Calculated properties

| compound | system | method | remark | quadrupole coupling C_Q of ¹¹⁵In [MHz] | field-gradient asymmetry η |
|---|---|---|---|---|---|
| melt-quenched amorphous InGaZnO₄ (quench rate 270 K/ps) | In atom (bonded to 6 O; 3.76 Å from the defect) (the lower in coupling of 2 such) at an O vacancy holding one H (charge +1; as H on metal; the missing O was bonded to 1 In and 3 Zn; nearest metals Zn at 1.9 Å, Zn at 2.3 Å, In at 2.6 Å, Zn at 2.9 Å and Ga at 3.2 Å) | DFT (r2SCAN) | such values missed their lab check, which had only other elements; a learned potential made the glass; includes a lasting rearrangement of the glass; the sign means little, as η is near 1 | -202 | 0.99 |